Calculated properties

dissociation of adsorbed CpH into adsorbed Cp and H on Mo(110) by rev-vdW-DF2 (remark: not checked against measurements) => ΔE of reaction with adsorbates at infinite separation -0.68 eV
polar Pca2₁ phase of Hf0.5Zr0.5O2 with 9.38 cat.% Co and compensating vacancies on 4.69% of O sites, fully relaxed, single Zr15Hf14Co3O61 SQS by DFT (PBEsol) (remark: not checked against measurements) => unit-cell edge length a 5.199 Å, lattice parameter b 5.033 Å, unit-cell edge c 5.056 Å
alpha-aluminum(III) oxide, C–N defect pair (C_Al–N_O), charge +1, spin 1/2, about C1 symmetry, nucleus: Al with 5 O at 1.76 to 2.06 Å and 1 N at 2.13 Å, 2.13 Å from the atom with the most spin by HSE06 hybrid DFT (remark: this charge is never the stable one) => ²⁷Al nuclear quadrupole coupling constant (NQCC) -6.44 MHz, electric field gradient asymmetry parameter 0.71, net spin within the atom's Voronoi cell -0.004 electrons, PAW-sphere s spin population of the atom -0.001 electrons, l = 1 component of the spin population in the atom's PAW sphere -0.002 electrons, integrated d spin density inside the atomic PAW sphere -0.001 electrons
baddeleyite-type hafnium(IV) oxide, C_i migration, path: the lowest for long-range travel along one line, charge +4 by HSE06 hybrid DFT (remark: a rival form or path lies close; not checked against measurements) => activation volume for migration (positive when the barrier increases with pressure) -7.0 Å3, slope of migration energy vs. tensile biaxial strain in the (001) plane -75 meV/%, strain sensitivity of the diffusion (migration) barrier, ∂E_m/∂ε, uniaxial stress along [100], tension positive 183 meV/%
α-cristobalite SiO2(101) with 4.9 single silanols per nm², reaction O-Hf(OMe)3* + H2S → O-Hf(OMe)2(SH)* + MeOH (co-reactant's ligand exchange; following O-H* + Hf(OMe)4 → O-Hf(OMe)3* + MeOH; the grafted Hf is bonded to one O and one OH of the surface), 1.63 nm² cell by transition-state theory on r2SCAN+rVV10 (remark: this method missed its lab check on barriers; the products lie above the transition state) => log10(rate/s⁻¹) per free site from the gas at 1 Torr, 200 °C 4.5, log10(rate/s⁻¹) per free site from the gas at 1 Torr, 300 °C 4.1, log10(rate/s⁻¹) per free site from the gas at 1 Torr, 400 °C 3.8, log10 of the surface reaction rate constant in s⁻¹, starting from the adsorbed state, at 100 °C 9.5, log10 of the surface reaction rate constant in s⁻¹, starting from the adsorbed state, at 200 °C 9.9, log10 of the surface reaction rate constant in s⁻¹, starting from the adsorbed state, at 300 °C 10.2
low-density amorphous InGaZnO4 (5.53 g/cm³), mean spectrum of 8 random O atoms, melt-quench model no. 4, without defects, 1 eV smearing, energy calibration from the experimental ZnO peak position by LAK with a full core hole on r2SCAN geometries (remark: such values missed their lab check; a learned potential made the glass) => rising-edge energy at 0.25 Mb in the O K-edge absorption spectrum 531.82 eV, absorption-weighted mean photon energy ⟨E⟩ at the O K edge from 528 to 548 eV 538.50 eV, photon energy of the 1st of 2 absorption maxima at the oxygen K edge 533.8 eV, O K-edge NEXAFS peak energy (2nd peak out of 2) 536.7 eV
gas-phase reaction MoCl4(NMe2) → MoCl3(NMe2) + Cl by ωB97M-V//PBE0-D3(BJ) => bond dissociation enthalpy, ΔH_298 212.3 kJ mol⁻¹, ΔG_rxn at 298 K and 1 bar 173 kJ mol⁻¹, ΔG_rxn at 500 K and 1 bar 146 kJ mol⁻¹, ΔG_rxn at 700 K and 1 bar 119 kJ mol⁻¹
F at O's lattice site in an m-HfO2(001) stack between Ti3AlC(001) electrodes, 2.7 Å from the outermost electrode layer at interface 1, site with 2 Hf + 1 Ti nearest neighbours, areal density 7.5×10¹³ cm⁻² by DFT (PBEsol) (remark: one site in one model; the defect moves or rebonds away from this site; the oxide holds a little charge at the Fermi level; only its sign was checked against measurements) => ΔSBH for electrons (positive = increase in effective work function) 0.06 eV
gaseous SbCl2Br, name: bromodichloroantimony by B2GP-PLYP-D3(BJ)//ωB97X-D3(BJ) (remark: not checked against measurements) => vertical ionization potential 10.29 eV, IE_ad 10.05 eV, VEA 0.48 eV, EA (adiabatic) 1.91 eV, vertical detachment energy of the anion 3.58 eV
TiN (titanium(III) nitride) [Fm-3m, #225], Ru diffusion by exchange with a vacancy, Ti-site substitutional–vacancy pair, vacancy also on the Ti site by optB86b-vdW on r2SCAN geometries (remark: not checked against measurements) => impurity–vacancy binding energy (positive if attractive) 0.29 eV
face-centered cubic elemental rhodium, Cr–vacancy pair moving on the Rh sublattice, path: the lowest for long-range travel by RPBE (remark: the same calculation in PBEsol missed its lab check) => lowest principal value of the migration dipole tensor, P_saddle − ⟨P_ground⟩ with the ground state averaged over its orientations (positive when it dilates the lattice) 0.2 eV, intermediate principal value of the saddle-point elastic dipole tensor relative to the orientation-averaged ground state (positive = expansive) 0.3 eV, largest eigenvalue of ΔP_ij = P_ij(saddle) − ⟨P_ij(ground state)⟩ averaged over orientations (positive for lattice expansion) 8.9 eV
bixbyite diindium trioxide [Ia-3, #206], Cr replacing In (Cr_In), charge 0, spin 3/2, on the In site with 6 O at a mean 2.18 Å, about S6 symmetry, nucleus: In with 6 O at 2.13 to 2.23 Å, 3.31 Å from the atom with the most spin, mean of 6 alike by HSE06 hybrid DFT (remark: the isotropic part lacks core polarization) => isotropic part of the ¹¹⁵In hyperfine interaction 37.4 MHz, ¹¹⁵In dipolar hyperfine coupling T (A∥ = A_iso + 2T) 1.07 MHz
CH2C(O)CHC(CH)O_ads on ruthenium (0001) by rev-vdW-DF2 (remark: this method missed its lab check) => energy of formation from CH4(g), H2O(g) and H2(g) 4.69 eV
*Al(CH3)2BrCl → *Al(CH3)BrCl + *CH3 on the Al-terminated (110) facet of Al3Ta by rev-vdW-DF2 (remark: this method missed its lab check; only an estimate, as no saddle converged) => activation energy from the adsorbed reactant 0.90 eV
amorphous mixed oxide of indium, gallium and zinc in the atomic proportions 2:2:1, Ga atom (bonded to 4 O; 3.69 Å from the defect) at interstitial H (charge -1; as H on metal; nearest metals Zn at 1.8 Å, In at 1.8 Å, Ga at 2.5 Å, Ga at 3.1 Å and In at 3.2 Å) by LAK on r2SCAN geometries (remark: such values missed their lab check; a learned potential made the glass; usually not the lowest form at this charge) => ⁷¹Ga NMR quadrupolar coupling parameter C_Q -7.5 MHz
isolated system of one neutral titanium atom and one neutral indium atom, lowest-lying state found, measured from the free-atom dissociation limit by scalar-relativistic MP2 (remark: not checked against measurements) => interaction potential at an internuclear distance of 0.3 Å 7171.0 eV, interaction potential at an internuclear distance of 0.35 Å 4827.8 eV, interaction potential at an internuclear distance of 0.4 Å 3381.8 eV, interaction potential at an internuclear distance of 0.45 Å 2445.8 eV, interaction potential at an internuclear distance of 0.5 Å 1820.1 eV, interaction potential at an internuclear distance of 0.6 Å 1028.3 eV
monoclinic zirconium(IV) oxide [P21/c, #14], Cl–vacancy defect pair (Cl_O–Va_O), charge -2, spin 1/2, on the O site with 4 Zr at a mean 2.21 Å and the O site with 3 Zr at a mean 2.09 Å, about C1 symmetry, nucleus: Zr with 6 O at 2.08 to 2.28 Å, 3.28 Å from the atom with the most spin by DD-PBE0 on HSE06 geometries (remark: hardly checked against measurements for such a metal; much of the isotropic part may be the PAW potential's error; the isotropic part is numerically unsure by about 3 MHz; the orbital term is left out, and may be large; the isotropic part lacks core polarization) => isotropic component of the ⁹¹Zr hyperfine tensor -1.32 MHz
MnP-type NiSi(010) / 7 atomic planes of N-terminated rock-salt TiN(111) / bcc W(110) junction, bottom-up layer order, 4:15:16 surface-cell ratio, up to 4.1% applied strain, close-packed rows parallel by RPBE (remark: the same calculation in r2SCAN missed its lab check; an idealized interface; a lower structure may exist) => work of adhesion (between the lower NiSi and the TiN) 1.84 J/m², work of adhesion between the TiN and the upper W 4.01 J m⁻²
P4mm BaTiO3(001) ferroelectric capacitor with RuO2-terminated SrRuO3(001) top and bottom electrodes in short circuit, 25 cation planes thick, ending in BaO, cubic perovskite SrRuO3 strained to fit the film, abrupt single-domain model, planes counted from the interface that the polarization points away from by r2SCAN+rVV10 (remark: not checked against measurements) => g(E_F) for cation layer 13 1.3e-09 per eV per cation, g(E_F) for cation layer 14 9.7e-08 per eV per cation, g(E_F) for cation layer 15 8.1e-09 per eV per cation, g(E_F) for cation layer 16 1.4e-06 per eV per cation, g(E_F) for cation layer 17 1e-07 per eV per cation, g(E_F) for cation layer 18 1.9e-05 per eV per cation
isolated system of one neutral helium atom and one neutral fluorine atom, lowest-lying state found, measured from the free-atom dissociation limit by scalar-relativistic MP2 (remark: not checked against measurements) => interaction potential at an internuclear distance of 2 Å 0.070 eV, interaction potential at an internuclear distance of 2.2 Å 0.023 eV
V_Zr in free-standing monolayer 1T-ZrS2 by r2SCAN+rVV10 (remark: such values missed their lab check) => ε(0/2+) − E_v 0.11 eV, E_c − ε(0/2+) 1.43 eV, vacuum-aligned ε(+2/0) -6.69 eV, ε(2-/0) − E_v 1.25 eV, E_c − ε(2-/0) 0.29 eV, vacuum-aligned ε(0/-2) -5.55 eV
amorphous mixed oxide of indium, gallium and zinc in the atomic proportions 1:1:2, In atom (bonded to 6 O; 3.64 Å from the defect) at an O vacancy holding one H (charge -1; as H on metal; the missing O was bonded to 2 In and 2 Zn; nearest metals In at 1.7 Å, Zn at 1.9 Å, Zn at 2.0 Å, Zn at 2.6 Å and Zn at 3.3 Å) by r2SCAN meta-GGA (remark: such values missed their lab check, which had only other elements; a learned potential made the glass; it may ionize in a larger cell; metals trap two of the electrons, and in HSE06 such forms are almost never as stable as charge +1; includes a lasting rearrangement of the glass) => C_Q(¹¹⁵In) 139 MHz, quadrupolar asymmetry parameter η_Q 0.63
MoH(NH3)Cp2 adsorbed on Mo/N-terminated β-Mo2N(001) by rev-vdW-DF2 (remark: this method missed its lab check) => energy of formation from Mo(s), CH4(g), NH3(g) and H2(g) 7.93 eV
CaSi2 [R-3m], jump of one host Si atom into a neighboring Si vacancy, 3.87 Å jump with fractional vector 0, 1, 0, from the 6c Si site whose nearest neighbor is Si at 2.43 Å to an equivalent one by DFT (PBEsol) (remark: not checked against measurements; the jump passes through an intermediate minimum) => migration energy E_m 1.20 eV